Simulation summary

| Formula | System | Method | Remark | Result |
|---|---|---|---|---|
| the reaction CH3CHC(O)CCHCHC* → CH3CC(O)CCHCHC* + H* on Ir(111) | - | r2SCAN+rVV10//rev-vdW-DF2 | the same calculation in rev-vdW-DF2 missed its lab check | activation barrier relative to the adsorbed reactant 0.55 eV |
| subsurface interstitial H under the Ni/Si-terminated NiSi(111) surface | axes b < a < c, 1.3 H atoms/nm², most stable site 2.15 to 4.3 Å deep | RPBE on rescaled rev-vdW-DF2 geometries | the same calculation in rev-vdW-DF2 missed its lab check on pure metals | dissociative absorption energy of gaseous H2 per H atom (negative for exothermic uptake) 0.96 eV; energy relative to the H adatom 1.50 eV |
| Si dangling bond (backed by three Si) with added SH near the interface of HfO2 on Si(001) | at a depth of 0.6 Å in Si, measured from interface 1 between its upper (001) face and HfO2 | HISS | one site in one model; the site was built around H, so may be tight; a lower structure may be missing; not checked against measurements | passivation reaction energy (negative if exothermic) exchanging atoms with orthorhombic S8 and H2 molecules (Fermi level at mid-gap of Si) -0.95 eV; ΔE_rxn for passivation (H2S in, 1/2 H2 out, EF at Si midgap, neg. = exothermic) -0.45 eV |
| amorphous Si2N2O with 1.7 NH2, 3.4 OH and 3.4 NH per nm² | bis(ethylcyclopentadienyl)ruthenium adsorbed, 1.18 nm² cell | transition-state theory on HSE06-D3(BJ)//r2SCAN+rVV10 | not checked against measurements; one patch of a glass that a learned potential made; the slab has a lower form | molecular desorption activation energy from the local Arrhenius slope at 250 °C 0.93 eV; log10 k_des (k_des in s⁻¹) for desorption of the intact molecule at 150 °C 6.3; log10 k_des (k_des in s⁻¹) for desorption of the intact molecule at 250 °C 8.5; log10 k_des (k_des in s⁻¹) for desorption of the intact molecule at 350 °C 9.9; log10 k_des (k_des in s⁻¹) for desorption of the intact molecule at 450 °C 10.9 |
| a Si dangling bond (backed by two C and one N) near the interface of nitrided SiO2 on 4H-SiC(11-20) | 0.6 Å into the 4H-SiC from interface 1, total charge 0, reaction: Si-H + NH3 → Si-NH2 + H2 | DFT (r2SCAN) | one path at one site in one model; not checked against measurements | initial-state energy relative to the isolated neutral passivated site and gas-phase NH3 0.72 eV; transition-state energy ETS referenced to the isolated neutral passivated dangling bond and NH3(g) 4.30 eV; relative energy of the final state (zero = neutral passivated site alone + NH3 gas) 0.01 eV |
| the gas-phase dissociative ionization e⁻ + BH2F → BHF⁺ + H + 2 e⁻ | - | PBE0-D3(BJ)//ωB97X-D3(BJ) | not checked against measurements | minimum energy thermochemically required for the reaction at 0 K 12.37 eV |
| bond cleavage in Ta(NH2)Br5* yielding Ta(NH2)Br4* + Br* on ε-TaN(10-11) terminated by N atoms | - | RPBE//rev-vdW-DF2 | no saddle, as the path falls straight to the products; a reactant or product has no intact minimum; further bonds break past the saddle | maximum energy along the proposed reaction path, relative to the adsorbed reactant 0.02 eV |
| amorphous In-Ga-Zn-O (In:Ga:Zn = 1:2:1) | Ga atom (bonded to 5 O; 2.39 Å from the defect) at interstitial H (charge +1; as a hydroxyl; nearest metals Ga at 2.4 Å, Ga at 2.4 Å, Zn at 2.4 Å, Ga at 2.7 Å and Zn at 2.9 Å) | HSE06 on r2SCAN geometries | such values missed their lab check; a learned potential made the glass; the sign means little, as η is near 1 | nuclear quadrupole coupling constant C_Q of ⁷¹Ga -5.2 MHz |
| gas-phase electron-impact dissociative ionization InHF2 + e⁻ → F⁺ + InHF + 2e⁻ | - | r2SCAN-D4//ωB97X-D3(BJ) | not checked against measurements | minimum energy thermochemically required for the reaction at 0 K 22.22 eV |
| InMe3 adsorbed on hydroxylated monoclinic HfO2(-111), with 2.3 terminal OH and 2.3 bridging OH per nm² | molecular adsorption, coverage 0.76 nm⁻² | r2SCAN+rVV10 | - | surface distortion energy 1.01 eV; adsorbate preparation energy 1.46 eV; interaction energy between the distorted adsorbate and distorted surface -3.94 eV; nonlocal vdW term of the adsorption energy -0.54 eV |
| 4H-SiC | interstitial gold atom, μ_tot(q = +1) = 0 μB, μ_tot(q = 0) = 1 μB, q = +1 in a metastable atomic configuration | DD-r2SCAN | one charge is never the lowest (negative U) | (+1/0) CTL above the VBM 2.05 eV; (+1/0) CTL below the CBM 1.45 eV |
| bare Si0.5Ge0.5(100), with buckled dimers (p(2×2)) versus amorphous SiO2 with 4.1 OH per nm² | initial uptake of GeCl4 with no inhibitor, precursor gas at 10 Pa | transition-state theory on r2SCAN+rVV10 (no better than guessing on published processes) | this method missed its lab check on sticking probabilities; first steps on ideal surfaces, not a film's selectivity; one patch of a glass that a learned potential made; the reference surface relaxed to a lower form; the slab has a lower form; this approach missed its lab check on selectivity; uptake on SiO2 may be too high | log10 of the uptake rate on bare SiGe over that on SiO2 (400 °C) 5.3; log10 of the uptake rate on bare SiGe over that on SiO2 (500 °C) 4.8; log10 of the uptake rate on bare SiGe over that on SiO2 (600 °C) 4.3 |
| hfac* + H2O2* → Hhfac* + OOH* on Rh(111) | Hhfac: hexafluoroacetylacetone (enol), hfac: hexafluoroacetylacetonate | rev-vdW-DF2 | - | dTS(O-H), breaking bond 1.32 Å; d(O–H) at the transition state for the incipient bond 1.15 Å; TS imaginary mode frequency with a frozen slab (absolute value) 729 cm^-1; Bader charge on the adsorbate in the transition state (net) -1.16 e; ZPE correction to Ea,fwd -0.08 eV |
| homogeneous gas reaction in which Ni(CH2CHCH2)2 and AlH3 swap ligands to yield NiH(CH2CHCH2) and AlH2(CH2CHCH2) | - | transition-state theory with Eckart tunneling on r2SCAN-D4//ωB97X-D3(BJ) | not checked against measurements; in ωB97M-V at 300 °C it's limited by the products' separation, so only an upper bound; overstated, as the saddle lies below the reactants; the pair may be trapped as a complex | common logarithm of the high-pressure limiting rate coefficient in cm³ molecule⁻¹ s⁻¹ at 100 °C -24.4; common logarithm of the high-pressure limiting rate coefficient in cm³ molecule⁻¹ s⁻¹ at 200 °C -20.6; common logarithm of the high-pressure limiting rate coefficient in cm³ molecule⁻¹ s⁻¹ at 300 °C -18.2; common logarithm of the high-pressure limiting rate coefficient in cm³ molecule⁻¹ s⁻¹ at 400 °C -16.4 |
| gas-phase dissociative electron attachment e⁻ + HfF4(PMe3) → HfF3(PMe3)⁻ + F | - | ωB97M-V//ωB97X-D3(BJ) | not checked against measurements | minimum energy thermochemically required for the reaction at 0 K 6.60 eV |
| amorphous SiO2 after drying, with 1.4 free OH/nm² and exposed, strained Si centers | Cl atom (bonded to Mo, and to Si of the surface) of intact adsorbed MoOCl4, adsorbate coverage of 0.69 per nm² | r2SCAN ΔSCF on r2SCAN+rVV10 geometries | its lab check passed, but had no case like this; one small patch, and a learned potential made the glass; the surface is metastable, as it has a lower form; at best metastable, as a reacted form is lower | binding energy Eb of the chlorine 2p3/2 level with respect to the vacuum level of the surface without adsorbates (calibrated to one measured line) 206.26 eV |